DFT results

r²SCAN predicts that an O atom (bonded to 4 Zn; 3.27 Å from the defect) at interstitial H (charge -1; as a hydroxyl; nearest metals Zn at 2.2 Å, Zn at 2.3 Å, In at 2.5 Å, Zn at 2.7 Å and Zn at 2.9 Å) in amorphous In-Ga-Zn oxide (In:Ga:Zn = 1:1:4) (remark: such values missed their lab check; a learned potential made the glass; metals trap two of the electrons, and in HSE06 such forms are almost never as stable as charge +1; includes a lasting rearrangement of the glass) has a ¹⁷O quadrupolar coupling constant C_Q of -1.36 MHz and an asymmetry parameter of the nuclear quadrupole interaction of 0.89.
HSE06 on r2SCAN geometries predicts that an O atom (bonded to 2 In and 1 Ga; 3.96 Å from the defect) at interstitial H (charge -1; as a hydroxyl; nearest metals In at 2.5 Å, Ga at 2.5 Å, In at 2.6 Å, In at 2.6 Å and In at 2.9 Å) in amorphous oxide of In and Ga in the atomic ratio 2:1 (remark: such values missed their lab check; a learned potential made the glass; it may ionize in a larger cell; metals trap two of the electrons, and in HSE06 such forms are almost never as stable as charge +1; includes a lasting rearrangement of the glass) has a ¹⁷O quadrupolar coupling constant C_Q of 4.75 MHz.